First-principles data

W2S3Te, V substituting for W (next to 5 S and 1 Te) in a sheet, 1 in 12 / HISS (remark: doubtful) / EA 5.56 eV
Mo4S5Se2Te (Pm), sheet, 1 layer / rVV10 (remark: doubtful) / EA 3.97 eV
Hf4S7Se (Cm), sheet, 1 layer / HSE06+D3(BJ) / EA 4.90 eV
(110)-oriented tetragonal ClCsF surface (I4/mmm, No. 139), 6.0 Å film / HISS / EA 1.82 eV
(110)-oriented tetragonal PbSe2Sr surface (P4/mmm, No. 123), 12.3 Å film / vdW-DF3-opt2 / EA 3.15 eV
(100)-oriented tetragonal Br4InK3 surface (I4/mmm, No. 139), 13.1 Å film / r²SCAN / EA 1.55 eV
(110)-oriented monoclinic Ag3BaSb2 surface (C2/m, No. 12), 4.4 Å film / HSE / EA 3.05 eV
(001)-oriented orthorhombic Mg2O4Si surface (Fddd, No. 70), 13.5 Å film / HSE / EA 2.80 eV
(11-20)-oriented trigonal Cs2O6PdTe surface (P-3m1, No. 164), 12.8 Å film / GGA-PBEsol / EA 4.18 eV
Cd2OTe (I-42d), (110) surface, 4.1 Å film / r2SCAN+rVV10 / EA 3.69 eV
Ba2CoN2, (001) film, about 13 Å thick (on the ordered crystal's own axes), with C for the outermost N / PBEsol+SOC / EA 2.19 eV
(11-20)-oriented rhombohedral BiLiSn3Te5 surface (R3m, No. 160), 4.4 Å film / HSE / EA 3.50 eV
(11-20)-oriented trigonal Bi2O6U surface (P-3m1, No. 164), 5.8 Å film / HSE / EA 3.28 eV
(001)-oriented tetragonal AgSe2Y surface (P-421m, No. 113), 8.6 Å film / TASK / EA 2.68 eV
CdAl4Sb4S (R3m), (11-20) surface, 8.7 Å film / r²SCAN / EA 3.94 eV
(11-20)-oriented trigonal AlBInP3 surface (P3m1, No. 156), 9.3 Å film / LDA / EA 4.66 eV
rhombohedral BiCO3 (R-3m, No. 166), free-standing 2D crystal, 1 layer / r2SCAN+rVV10 / EA 2.86 eV
(010)-oriented orthorhombic Bi2O3 surface (Pbcn, No. 60), 7.8 Å film / GGA-PBEsol / EA 2.40 eV
CsH (P63/mmc), (10-10) surface, 18.6 Å film / HSE / EA 0.42 eV
MoGeO4 (I41md), (110) surface, 4.5 Å film / r²SCAN / EA 4.64 eV
(11-20)-oriented rhombohedral AlGa4PSb4 surface (R3m, No. 160), 4.2 Å film / GGA-PBEsol / EA 3.83 eV
FeAsTe (P21/c), (010) surface, 9.1 Å film / HSE / EA 4.52 eV
CaAgF3 (R3c), (11-20) surface, 8.9 Å film / HSE / EA 2.90 eV
monoclinic AsSe2 (C2/m, No. 12), free-standing 2D crystal, 2 layers / PBEsol+D3 / EA 4.28 eV
(10-11)-oriented rhombohedral HfMgO3 surface (R-3, No. 148), 8.7 Å film / r²SCAN / EA 2.40 eV
(11-20)-oriented rhombohedral AsHgP surface (R3m, No. 160), 5.2 Å film / HSE / EA 3.71 eV
Al5P4Sb (I-4), (100) surface, 13.3 Å film / SCAN+rVV10 / EA 4.39 eV
Zn2SnGeAs4 (I-4), (100) surface, 8.6 Å film / HSEsol / EA 4.71 eV
(001)-oriented cubic AgBaSn surface (P213, No. 198), 7.3 Å film / HSE (remark: doubtful: this k-mesh is coarse for a metal) / EA 2.19 eV
Hf2ZrTiSe8 (C2/m), sheet, 1 layer / HLE17 / EA 6.58 eV
Cs3RbK2Sb2 (P3m1), (11-20) surface, 15.4 Å film / sX-LDA / EA 2.30 eV
(100)-oriented tetragonal ClHgTl surface (P4/nmm, No. 129), 6.5 Å film / HSE12 / EA 3.19 eV